According to r2SCAN, InAs (F-43m) with Si on 3.7% of the In sites (6.6×10²⁰ cm⁻³) (periodic array of neutral dopants, at the undoped r2SCAN+rVV10 lattice, no spin-orbit coupling) (remark: not checked against measurements) has a doping-induced valence band edge shift (aligned at the host cores) of -0.056 eV, a spectral weight PKm(k) of the valence band edge state of 96 %, a fraction of the valence band edge state on silicon of 0.2 %, a dopant-induced CB edge shift (host-core reference) of -0.165 eV, a Bloch spectral weight of the CB edge of 92 % and a Si-projected weight of the conduction-band edge of 3.5 %.
At the r2SCAN level, SnO2:Ce (P42/mnm, 3.12% of Sn sites, [Ce] = 8.6×10²⁰ cm⁻³) (regularly spaced neutral dopants, constrained to the pristine r2SCAN cell, no SO coupling) (remark: not checked against measurements) shows a doping-induced valence band edge shift (aligned at the host cores) of -0.008 eV, a spectral weight PKm(k) of the valence band edge state of 99 %, a fraction of the valence band edge state on cerium of 0.0 %, a dopant-induced CB edge shift (host-core reference) of 0.185 eV, a Bloch spectral weight of the CB edge of 92 % and a Ce-projected weight of the conduction-band edge of 0.3 %.
At the HSE06 on r2SCAN geometries level, InAs (F-43m) with Be on 6.25% of the In sites (1.1×10²¹ cm⁻³) (periodic array of neutral dopants, at the undoped r2SCAN+rVV10 lattice, no spin-orbit coupling) (remark: not checked against measurements) shows a doping-induced valence band edge shift (aligned at the host cores) of 0.090 eV, a spectral weight PKm(k) of the valence band edge state of 96 %, a fraction of the valence band edge state on beryllium of 0.7 %, a dopant-induced CB edge shift (host-core reference) of 0.123 eV, a Bloch spectral weight of the CB edge of 99 % and a Be-projected weight of the conduction-band edge of 2.2 %.
According to r2SCAN, ZnO:Mo (P63mc, [Mo] = 1.2×10²¹ cm⁻³, 2.78% of Zn sites) (neutral dopant in a 3m configuration, repeated periodically, cell clamped at the dopant-free r2SCAN lattice, SO coupling ignored) (remark: not checked against measurements) has a doping-induced valence band edge shift (aligned at the host cores) of -0.007 eV, a spectral weight PKm(k) of the valence band edge state of 80 %, a fraction of the valence band edge state on molybdenum of 0.2 %, a spin splitting at the top of the valence band (E_minority − E_majority) of 0.003 eV, a dopant-induced CB edge shift (host-core reference) of -0.055 eV and a Bloch spectral weight of the CB edge of 98 %.
According to r2SCAN, 3C-SiC (F-43m) with P on 0.926% of the Si sites (4.5×10²⁰ cm⁻³) (periodic array of neutral dopants, at the undoped r2SCAN lattice, no spin-orbit coupling) (remark: not checked against measurements) has a doping-induced valence band edge shift (aligned at the host cores) of -0.013 eV, a spectral weight PKm(k) of the valence band edge state of 99 %, a fraction of the valence band edge state on phosphorus of 0.2 %, a dopant-induced CB edge shift (host-core reference) of -0.024 eV, a Bloch spectral weight of the CB edge of 99 % and a P-projected weight of the conduction-band edge of 1.6 %.
At the TASK on r2SCAN geometries level, lutetium-doped R3m InGaZnO4 with a dopant concentration of 3.1×10²¹ cm⁻³ (25% of the gallium sites) (crystalline, separate Ga and Zn layers, periodic dopants (q = 0), undoped r2SCAN cell, w/o SOC) (remark: not checked against measurements) shows a doping-induced valence band edge shift (aligned at the host cores) of 0.007 eV, a spectral weight PKm(k) of the valence band edge state of 96 %, a fraction of the valence band edge state on lutetium of 0.6 %, a dopant-induced CB edge shift (host-core reference) of 0.197 eV, a Bloch spectral weight of the CB edge of 94 % and a Lu-projected weight of the conduction-band edge of 2.5 %.
According to TASK on r2SCAN geometries, β-Ga2O3:W (C2/m, [W] = 6.3×10²⁰ cm⁻³, on 1.67% of Ga sites) (ordered neutral dopants, site CN = 6 (O neighbors), undoped-host lattice (r2SCAN), site sym. m, w/o SOC) (remark: not checked against measurements) has a doping-induced valence band edge shift (aligned at the host cores) of -0.011 eV, a spectral weight PKm(k) of the valence band edge state of 99 %, a fraction of the valence band edge state on tungsten of 0.0 %, a spin splitting at the top of the valence band (E_minority − E_majority) of 0.007 eV, a dopant-induced CB edge shift (host-core reference) of 0.050 eV and a Bloch spectral weight of the CB edge of 93 %.
According to LAK on r2SCAN geometries, tungsten-doped R3m InGaZnO4 with a dopant concentration of 3.1×10²¹ cm⁻³ (25% of the indium sites) (crystalline, separate Ga and Zn layers, periodic dopants (q = 0), undoped r2SCAN cell, w/o SOC) (remark: not checked against measurements; dopant states pin the Fermi level, so the carrier count is an estimate) has a doping-induced valence band edge shift (aligned at the host cores) of -0.018 eV, a spectral weight PKm(k) of the valence band edge state of 98 %, a fraction of the valence band edge state on tungsten of 0.1 %, a spin splitting at the top of the valence band (E_minority − E_majority) of 0.006 eV, a dopant-induced CB edge shift (host-core reference) of 0.101 eV and a Bloch spectral weight of the CB edge of 71 %.
At the LAK on r2SCAN geometries level, In-doped 3C-SiC (F-43m, 7.6×10²⁰ cm⁻³, 1.56% of C sites substituted) (regularly spaced neutral dopants, constrained to the pristine r2SCAN cell, no SO coupling) (remark: not checked against measurements) shows a doping-induced valence band edge shift (aligned at the host cores) of -0.112 eV, a spectral weight PKm(k) of the valence band edge state of 88 %, a fraction of the valence band edge state on indium of 0.6 %, a spin splitting at the top of the valence band (E_minority − E_majority) of 0.009 eV, a dopant-induced CB edge shift (host-core reference) of -0.015 eV and a Bloch spectral weight of the CB edge of 96 %.
At the r2SCAN level, bismuth-doped SnO2 (space group P42/mnm) with 4.17% of the tin substituted (1.1×10²¹ dopant atoms/cm³) (regularly spaced neutral dopants, constrained to the pristine r2SCAN cell, no SO coupling) (remark: not checked against measurements; its carriers are neither clearly free nor bound) shows a doping-induced valence band edge shift (aligned at the host cores) of -0.021 eV, a spectral weight PKm(k) of the valence band edge state of 99 %, a fraction of the valence band edge state on bismuth of 0.0 % and a spin splitting at the top of the valence band (E_minority − E_majority) of 0.015 eV.
At the LAK on r2SCAN geometries level, ZnO:Ta (P63mc, [Ta] = 1.2×10²¹ cm⁻³, 2.78% of Zn sites) (neutral dopant in a 3m configuration, repeated periodically, cell clamped at the dopant-free r2SCAN lattice, SO coupling ignored) (remark: not checked against measurements; its carriers are neither clearly free nor bound) shows a doping-induced valence band edge shift (aligned at the host cores) of -0.035 eV, a spectral weight PKm(k) of the valence band edge state of 77 % and a fraction of the valence band edge state on tantalum of 0.1 %.
According to r2SCAN, tungsten-doped SnO2 (space group P42/mnm) with 6.25% of the tin substituted (1.7×10²¹ dopant atoms/cm³) (regularly spaced neutral dopants, constrained to the pristine r2SCAN cell, no SO coupling) (remark: not checked against measurements; dopant states pin the Fermi level, so the carrier count is an estimate) has a doping-induced valence band edge shift (aligned at the host cores) of -0.049 eV, a spectral weight PKm(k) of the valence band edge state of 99 %, a fraction of the valence band edge state on tungsten of 0.0 %, a spin splitting at the top of the valence band (E_minority − E_majority) of 0.003 eV, a dopant-induced CB edge shift (host-core reference) of 0.158 eV and a Bloch spectral weight of the CB edge of 81 %.
At the HSE06 on r2SCAN geometries level, GaN:Te (P6₃mc) with [Te] = 9.2×10²⁰ cm⁻³ (2.08% of N sites) (regularly spaced neutral dopants, constrained to the pristine r2SCAN cell, no SO coupling) (remark: not checked against measurements) shows a doping-induced valence band edge shift (aligned at the host cores) of 0.122 eV, a spectral weight PKm(k) of the valence band edge state of 74 %, a fraction of the valence band edge state on tellurium of 15 %, a dopant-induced CB edge shift (host-core reference) of -0.118 eV, a Bloch spectral weight of the CB edge of 94 % and a Te-projected weight of the conduction-band edge of 0.6 %.
At the TASK on r2SCAN geometries level, Ge (Fd-3m) with Te on 0.781% of the Ge sites (3.4×10²⁰ cm⁻³) (periodic array of neutral dopants, at the undoped r2SCAN lattice, no spin-orbit coupling, conduction band edge taken at L) (remark: not checked against measurements; its carriers are neither clearly free nor bound) shows a doping-induced valence band edge shift (aligned at the host cores) of -0.053 eV, a spectral weight PKm(k) of the valence band edge state of 99 %, a fraction of the valence band edge state on tellurium of 1.1 %, a dopant-induced CB edge shift (host-core reference) of -0.085 eV, a Bloch spectral weight of the CB edge of 92 % and a Te-projected weight of the conduction-band edge of 2.0 %.
According to r2SCAN, selenium-doped InP (F-43m) with a dopant concentration of 7.3×10²⁰ atoms/cm³ (3.7% of the phosphorus replaced) (periodic impurity array (q = 0), undoped r2SCAN+rVV10 latt. params., w/o SOC) (remark: not checked against measurements) has a doping-induced valence band edge shift (aligned at the host cores) of -0.062 eV, a spectral weight PKm(k) of the valence band edge state of 98 %, a fraction of the valence band edge state on selenium of 1.6 %, a dopant-induced CB edge shift (host-core reference) of -0.099 eV, a Bloch spectral weight of the CB edge of 97 % and a Se-projected weight of the conduction-band edge of 2.1 %.
At the r2SCAN level, zirconium-doped R3m InGaZnO4 with a dopant concentration of 1.4×10²¹ cm⁻³ (11.1% of the indium sites) (crystalline, separate Ga and Zn layers, periodic dopants (q = 0), undoped r2SCAN cell, w/o SOC) (remark: not checked against measurements) shows a doping-induced valence band edge shift (aligned at the host cores) of -0.005 eV, a spectral weight PKm(k) of the valence band edge state of 98 %, a fraction of the valence band edge state on zirconium of 0.0 %, a dopant-induced CB edge shift (host-core reference) of 0.071 eV, a Bloch spectral weight of the CB edge of 97 % and a Zr-projected weight of the conduction-band edge of 0.8 %.